Simulation summary

MoO₂I₂ adsorbed on Mo(321) with a precoverage of 7.2 CH₃ nm⁻² (1.11 nm² cell) was studied in rev-vdW-DF2 (remark: this method missed its lab check on clean surfaces; the layer rearranges into a higher form than its reference, and a lower one may exist; the search may have missed a lower arrangement of the layer), where its Ead (negative = bound) equals -3.79 eV.
3MS on a bare Ni(111) slab (coverage 1.20 per nm², intact) was studied in r2SCAN+rVV10 (remark: this method missed its lab check; at best metastable, as a reacted form is lower in r2SCAN+rVV10), where its energy of adsorption, negative when adsorption is favorable equals -0.49 eV.
Within rev-vdW-DF2, Ir(acac)3 on Ir(211) precovered with 4.4 × 10¹⁴ Al atoms/cm² (1.82 nm² cell, acac: acetylacetonate) (remark: this method missed its lab check on clean surfaces) is found to have an Ead (negative = bound) of -2.97 eV and an E_ads − E_ads(clean surface), positive if weaker of 0.26 eV.
ZrCl₄ on the GaAs(100) 2×2 reconstruction, As-dimer terminated, one H per dimer (coverage 0.78 per nm², intact) was studied in rev-vdW-DF2//r2SCAN+rVV10 (remark: not checked against measurements), where its energy of adsorption, negative when adsorption is favorable equals -0.75 eV.
the BH₂Cl adsorbate on Rh(100) was studied in r2SCAN+rVV10//rev-vdW-DF2 (remark: the same calculation in rev-vdW-DF2 missed its lab check; some starts fell apart, so it may be short-lived), where its Ead (negative = bound) equals -2.54 eV and its reaction energy to form it from the gases BH₃, HCl and H₂ equals -3.49 eV.
ZrCl₄ on hydroxyl-covered α-Al₂O₃ (0001) with μ1-OH and bridging OH densities of 5.1 and 5.1 nm⁻², respectively (coverage 0.73 per nm², intact) was studied in rev-vdW-DF2//r2SCAN+rVV10 (remark: not checked against measurements; a bond of the surface opens), where its energy of adsorption, negative when adsorption is favorable equals -1.74 eV.
SiMe3(NHSiMe3) adsorbed on aminated monoclinic HfO2(001), with 3.8 bridging NH2 and 3.8 bridging OH per nm² (coverage 0.95 per nm², intact) was studied in RPBE-D3//r2SCAN+rVV10 (remark: not checked against measurements; the surface is metastable, as it has a lower form), where its energy of adsorption, negative when adsorption is favorable equals -0.97 eV.
Within r2SCAN+rVV10, octafluorocyclobutane adsorbed on fluorinated β-Ga2O3(010), with 2.9 terminal F and 8.7 bridging F per nm² (coverage 0.73 per nm², intact) (remark: not checked against measurements; the surface is metastable, as it has a lower form) is found to have an energy of adsorption, negative when adsorption is favorable of -0.72 eV.
SiF₄ adsorbed on the clean β-Si₃N₄(0001) surface (coverage 0.67 per nm², intact) was studied in r2SCAN+rVV10 (remark: not checked against measurements; partly dissociated, with a bond stretched by over 18%; the surface is metastable, as it has a lower form; at best metastable, as a reacted form is lower in r2SCAN+rVV10), where its energy of adsorption, negative when adsorption is favorable equals -0.96 eV.
adsorbed Al(N(CH₃)₂)F₂ on the mixed Al–Ru-terminated (110) facet of RuAl was studied in optB88-vdW//rev-vdW-DF2 (remark: the same calculation in rev-vdW-DF2 missed its lab check), where its Ead (negative = bound) equals -2.35 eV and its formation energy (reference states: Al(s), CH₄(g), NH₃(g), HF(g), H₂(g)) equals -3.68 eV.
Within RPBE-D3//r2SCAN+rVV10, acetylacetone (enol) adsorbed on AlN(0001), with OH on three in four of the top Al atoms and H2O on the rest (coverage 1.00 per nm², intact) (remark: not checked against measurements; the slab has an unscreened polarization field; the surface is metastable, as it has a lower form) is found to have an energy of adsorption, negative when adsorption is favorable of -0.55 eV.
C2H2 adsorbed on Al/Co-terminated CoAl(110) precovered with 4.4 AlCl per nm² (0.91 nm² cell) was studied in optB88-vdW//rev-vdW-DF2 (remark: the same calculation in rev-vdW-DF2 missed its lab check on clean surfaces), where its Ead (negative = bound) equals -2.92 eV and its E_ads − E_ads(clean surface), positive if weaker equals -0.02 eV.
Zr(NEtMe)4 adsorbed on Ge(100)-(2×1), with one OH and one H on each dimer, and every OH on the same side of the row (coverage 0.39 per nm², intact) was studied in RPBE-D3//r2SCAN+rVV10 (remark: not checked against measurements; at best metastable, as a reacted form is lower in r2SCAN+rVV10), where its energy of adsorption, negative when adsorption is favorable equals -1.09 eV.
adsorbed Co(CO)₃(NO) on CoSi(100) (mixed Co/Si termination, H precoverage 12.8 nm⁻²) (1.17 nm² cell) was studied in RPBE//rev-vdW-DF2 (remark: the same calculation in rev-vdW-DF2 missed its lab check on clean surfaces; the layer rearranges into a higher form than its reference, and a lower one may exist; an adsorbed state may be short-lived; it may split as it lands), where its Ead (negative = bound) equals 1.30 eV.
ZrCl₄ on a fluorinated rutile GeO₂(110) slab with 5.6 terminal and 5.6 bridging F per square nanometre (coverage 0.93 per nm², intact) was studied in RPBE-D3//r2SCAN+rVV10 (remark: not checked against measurements; depends on the slab's thickness), where its energy of adsorption, negative when adsorption is favorable equals -0.36 eV.
RuO₄ on chlorinated r-TiO₂(110) with terminal and bridging Cl densities of 2.6 and 2.6 nm⁻² (coverage 0.87 per nm², intact) was studied in rev-vdW-DF2//r2SCAN+rVV10 (remark: not checked against measurements; depends on the slab's thickness), where its energy of adsorption, negative when adsorption is favorable equals -0.89 eV.
Within RPBE//rev-vdW-DF2, SiCl3CH3 adsorbed on Mo/Si-terminated tetragonal MoSi2(110) (remark: the same calculation in rev-vdW-DF2 missed its lab check) is found to have an Ead (negative = bound) of -0.23 eV and an energy of formation from CH₄(g), SiH₄(g), HCl(g) and H₂(g) of -2.19 eV.
SiH3N(CH3)2 adsorbed on Si-terminated MnP-type RhSi(011) (axes b < a < c) precovered with 3.8 N(CH3)2 per nm² (1.58 nm² cell) was studied in rev-vdW-DF2 (remark: this method missed its lab check on clean surfaces; an adsorbed state may be short-lived; it may split as it lands), where its Ead (negative = bound) equals -0.35 eV.
Within optB88-vdW//rev-vdW-DF2, Al(C₂H₅)₃ adsorbed on the ZrAl₃(110) surface, D0₂₃ structure, Al-terminated (remark: the same calculation in rev-vdW-DF2 missed its lab check; some starts fell apart, so it may be short-lived) is found to have an Ead (negative = bound) of -1.34 eV and a formation energy E_f with respect to solid aluminum and gaseous CH₄ and H₂ of 2.86 eV.
Ru(cod)(CO)3 adsorbed on Ru(0001) precovered with 7.5 CO per nm² (1.59 nm² cell, cod: 1,5-cyclooctadiene) was studied in r2SCAN+rVV10//rev-vdW-DF2 (remark: the same calculation in rev-vdW-DF2 missed its lab check on clean surfaces; a ligand is bound by another atom than usual), where its Ead (negative = bound) equals -4.17 eV and its E_ads − E_ads(clean surface), positive if weaker equals 0.61 eV.
TiF4 adsorbed on Si-terminated C54-TiSi2(111) precovered with 3.7 N(CH3)2 per nm² (1.36 nm² cell) was studied in optB88-vdW//rev-vdW-DF2 (remark: the same calculation in rev-vdW-DF2 missed its lab check on clean surfaces), where its Ead (negative = bound) equals -0.51 eV and its E_ads − E_ads(clean surface), positive if weaker equals -0.20 eV.
Ni(iPr-amd)2 adsorbed on Ni/Si-terminated NiSi(111) precovered with 1.3 N(CH3)2 per nm² (1.54 nm² cell, iPr-amd: N,N'-diisopropylacetamidinate) was studied in optB88-vdW//rev-vdW-DF2 (remark: the same calculation in rev-vdW-DF2 missed its lab check on clean surfaces; the layer rearranges into a higher form than its reference, and a lower one may exist), where its Ead (negative = bound) equals -3.24 eV and its E_ads − E_ads(clean surface), positive if weaker equals 0.56 eV.
Al(N(CH3)2)Cl2 adsorbed on Al/Cu-terminated θ-CuAl2(101) was studied in RPBE//rev-vdW-DF2 (remark: the same calculation in rev-vdW-DF2 missed its lab check), where its Ead (negative = bound) equals -0.95 eV and its formation energy (reference states: Al(s), CH₄(g), NH₃(g), HCl(g), H₂(g)) equals -0.93 eV.
Within ωB97M-V//r2SCAN+rVV10, Ti(NMe2)4 adsorbed on bare In0.5Ga0.5As(110) (coverage 0.51 per nm², intact) (remark: the same calculation in r2SCAN+rVV10 missed its lab check; the alloy is an ordered stand-in) is found to have an energy of adsorption, negative when adsorption is favorable of -1.62 eV.